DFT results

When the band of the skeletal bend at CH bonded to two C and Ru (mixed with the bend of CH bonded to two C and Ir; skeletal bend at Ru bonded to five C and three Ir; the higher in wavenumber of 2 such; 2 modes per cell) at the reacting site after the step RuCp2 → Ru(C5H5)* + C5H5* on bare Ir(111) (1.0 nm² cell) is calculated with rev-vdW-DF2 (remark: not checked against measurements; the product may have lower forms), the IR intensity per cell with the field normal to the surface is 4.7 km/mol. When an O atom (bonded to 2 In and 1 Ga; to 3 In and 1 Ga without the defect; 2.47 Å from the defect) at interstitial H (charge -1; as a hydroxyl; nearest metals Ga at 2.3 Å, In at 2.4 Å, In at 2.5 Å, In at 2.7 Å and In at 2.8 Å) in amorphous In-Ga mixed oxide with a molar In-to-Ga ratio of 2:1 is calculated with HSE06 on r2SCAN geometries (remark: such values missed their lab check; a learned potential made the glass; it may ionize in a larger cell; metals trap two of the electrons, and in HSE06 such forms are almost never as stable as charge +1), the ¹⁷O quadrupolar coupling constant C_Q is 3.69 MHz. When an O atom (bonded to 3 In and 1 Zn at 2.00 to 2.36 Å) in amorphous In-Zn oxide (In:Zn = 1:3) (defect-free, quenched sample 7) is calculated with r2SCAN with semicore states (remark: such values missed their lab check; a learned potential made the glass), the ¹⁷O quadrupolar coupling constant C_Q is -2.13 MHz. When aqueous-phase Zr–O bond scission in the ZrO2 cluster model Zr(OH)3-OZr(OH)3 by HO2⁻ without O–O cleavage in the anion (1 M etchant, 3 more waters treated explicitly, bond from the metal to the incoming group forms first) is calculated with r2SCAN-D4/SMD//B3LYP-D4 (remark: this method missed its lab check; the change with temperature is unreliable; the metal has fewer neighbors than in many solids, so may react far more easily than its film; the metal may hold too few waters; ωB97M-V's barriers on metals are below measured ones; forms with a further bridge, which can be much lower, were left out), the log10 of the Eyring rate constant per bond (s⁻¹) at 80 °C and 1 M etchant is 7.3. We ran r2SCAN+rVV10 on a C atom (in a molecule with no bond to the surface; bonded to 3 H and C) of intact adsorbed BuPO3H2 on hydroxylated α-Al2O3(0001) termination with 15.3 μ-OH/nm² (coverage = 0.73/nm2) and found that its C–H bond length is 1.09 Å, its length of the C–C bond is 1.52 Å and its vertical distance above the highest heavy atom of the adsorbate-free surface is 7.2 Å. We ran HISS on amorphous indium gallium zinc oxide (In:Ga:Zn = 3:2:1 in atomic ratio) with interstitial fluorine (site where it relaxes to a fluoride ion in the -1 charge state, F coordinated to two Zn (2.06, 2.16 Å) and one In (2.58 Å), Fermi level at the CBM, referenced to ½F2) (remark: a learned potential made the glass; not checked against measurements; one site in one model; includes a lasting rearrangement of the glass) and found that its defect formation energy, q = -1 is -4.06 eV. When an O atom (bonded to 1 In, 1 Ga and 1 Zn; 2.44 Å from the defect) at interstitial H (charge -1; as H on metal; nearest metals Zn at 1.7 Å, In at 1.8 Å, Ga at 2.8 Å, Ga at 2.9 Å and Ga at 3.4 Å) in amorphous In-Ga-Zn oxide (In:Ga:Zn = 1:4:1) is calculated with LAK on r2SCAN geometries (remark: such values missed their lab check; a learned potential made the glass; usually not the lowest form at this charge; the sign means little, as η is near 1), the ¹⁷O quadrupolar coupling constant C_Q is 3.56 MHz. We ran DFT-HSE06 on interstitial C near the interface of Al2O3 on 4H-SiC(0001) (0.5 Å into the amorphous Al2O3 from interface 2, the C face, (000-1), of 4H-SiC against Al2O3, bonded to 1 C + 3 Si at charge +2, bonded to 2 Al + 1 C + 1 Si at charge -4, Fermi level at the VBM of 4H-SiC, against graphite) (remark: one site in one model; includes a wider rearrangement of the stack; not checked against measurements) and found that its formation energy (q = 0) is 1.86 eV.